First-principles data

| crystal | space group | method | result |
|---|---|---|---|
| NpMn2Ge2 | I4/mmm, No. 139 | DFT-r2SCAN | 6d-projected local density of states at the Fermi level per eV per neptunium atom 0.32; 5f-projected local density of states at the Fermi level per eV per neptunium atom 0.20; 3d-projected local density of states at the Fermi level per eV per manganese atom 0.31; 4s-projected local density of states at the Fermi level per eV per germanium atom 0.013; 4p-projected local density of states at the Fermi level per eV per germanium atom 0.11 |
| ZrTiW4 | F-43m | DFT-r2SCAN | 4d-projected local density of states at the Fermi level per eV per zirconium atom 0.26; 3d-projected local density of states at the Fermi level per eV per titanium atom 0.40; 5d-projected local density of states at the Fermi level per eV per tungsten atom 0.33 |
| La5Pt2Sn | I4/mcm, No. 140 | DFT-r2SCAN | 5d-projected local density of states at the Fermi level per eV per lanthanum atom 0.90; 4f-projected local density of states at the Fermi level per eV per lanthanum atom 0.10; 5d-projected local density of states at the Fermi level per eV per platinum atom 0.13; 5s-projected local density of states at the Fermi level per eV per tin atom 0.030; 5p-projected local density of states at the Fermi level per eV per tin atom 0.28 |
| La2PdPt3Sb4 | P-4m2, No. 115 | DFT-r2SCAN | 5d-projected local density of states at the Fermi level per eV per lanthanum atom 0.34; 4f-projected local density of states at the Fermi level per eV per lanthanum atom 0.080; 4d-projected local density of states at the Fermi level per eV per palladium atom 0.20; 5d-projected local density of states at the Fermi level per eV per platinum atom 0.17; 5s-projected local density of states at the Fermi level per eV per antimony atom 0.024; 5p-projected local density of states at the Fermi level per eV per antimony atom 0.22 |
| Co3Ni2Pd2 | C2/m, No. 12 | DFT-r2SCAN | 3d-projected local density of states at the Fermi level per eV per cobalt atom 0.75; 3d-projected local density of states at the Fermi level per eV per nickel atom 0.87; 4d-projected local density of states at the Fermi level per eV per palladium atom 0.44 |
| MgMnSbO6 | P-31c, No. 163 | r2SCAN+U | 3d-projected local density of states at the Fermi level per eV per manganese atom 0.21; 5s-projected local density of states at the Fermi level per eV per antimony atom 0.001; 5p-projected local density of states at the Fermi level per eV per antimony atom 0.011; 2p-projected local density of states at the Fermi level per eV per oxygen atom 0.67 |
| Sr2NiIrGe2 | Ibam, No. 72 | r2SCAN+rVV10 | 4d-projected local density of states at the Fermi level per eV per strontium atom 0.41; 3d-projected local density of states at the Fermi level per eV per nickel atom 0.54; 5d-projected local density of states at the Fermi level per eV per iridium atom 0.31; 4s-projected local density of states at the Fermi level per eV per germanium atom 0.043; 4p-projected local density of states at the Fermi level per eV per germanium atom 0.29 |
| Y2PdPt4Ga3 | P-4m2, No. 115 | DFT-r2SCAN | 4d-projected local density of states at the Fermi level per eV per yttrium atom 0.50; 4d-projected local density of states at the Fermi level per eV per palladium atom 0.26; 5d-projected local density of states at the Fermi level per eV per platinum atom 0.19; 4s-projected local density of states at the Fermi level per eV per gallium atom 0.060; 4p-projected local density of states at the Fermi level per eV per gallium atom 0.35 |